Calculated properties

SevenNet-0 (machine-learned potential) gives the hafnium nickel phosphide Hf4NiP in P4/mcc, #124 a volume of 18.0 Å³/atom.

r²SCAN+rVV10 predicts that CTe2 (carbon ditelluride) in Pnma, #62 has a volume of 34.0 Å³/atom.

PET-OMat-S (machine-learned potential) gives WRu2Pt intermetallic in Amm2, #38 ((001) plane strained biaxially by -2%) a volume of 14.5 Å³/atom.

DFT-LDA gives the titanium niobium aluminum nitride Ti3NbAl2N2 in P3m1, #156 a density of states within about 0.2 eV of the Fermi level of 0.469 states/eV per atom.

MS1 gives Al4NbGa3 intermetallic in I4/mmm, #139 (constrained to the Zr4NbGa3 lattice) a density of states within about 0.2 eV of the Fermi level of 0.426 states/eV per atom.

GGA-PBEsol predicts that the lead hafnium selenide PbHfSe3 in Amm2, #38 has a calculated band gap of 0.00 eV.

BEEF-vdW predicts that Bi2 Cl1 Nd1 O4 in P4/mmm, #123 has a formation energy of -2.06 eV/atom.

HSE06+D3 gives C14H8Fe2N6O4S4 in P-1, #2 (at a pressure of 4 GPa) a calculated band gap of 2.80 eV.

r²SCAN predicts that SrCaPd2Al6 intermetallic in Amm2, #38 has a volume of 20.3 Å³/atom.

PBEsol+DMFT predicts that Al2 Au1 Co2 Fe1 Ti2 in P-4m2, #115 ((001) plane strained biaxially by +0.75%) has a largest lasting moment of a d shell in the paramagnet of 0.749 μB, a largest instantaneous moment of a d shell of 1.691 μB and a mass enhancement of the quasiparticles of 1.943.

HSE predicts that NbRu4Al3 intermetallic in Cmmm, #65 (+1.6% biaxial strain in (100), no Poisson relaxation) has a calculated band gap of 0.00 eV.

GGA-PBEsol predicts that C1 Si4 Sn3 in Pmm2, #25 ((001) plane strained biaxially by +1%) has a calculated band gap of 0.00 eV.

HSE gives the strontium tantalum hafnium oxide Sr3Ta2HfO9 in P-3m1, #164 (remark: without LO-TO splitting) a highest zone-center phonon frequency of 791 cm-1.

MS-PBEl gives LaNiCuSi2 in P4/nmm a density of states within about 0.2 eV of the Fermi level of 0.375 states/eV per atom.

SevenNet-0 (machine-learned potential) predicts that Sn3V3C4Ge2 in Pmm2 has a volume of 16.9 Å³/atom.

GGA-PBEsol predicts that Co7Cu in Fm-3m has a density of states within about 0.2 eV of the Fermi level of 1.151 states/eV per atom, a spin polarisation near the Fermi level of -74.00 %, a shear modulus (Hill average) of 109.6 GPa, a Young's modulus (Hill average) of 285.2 GPa, an elastic constant C11 of 322.0 GPa and an elastic constant C12 of 197.1 GPa.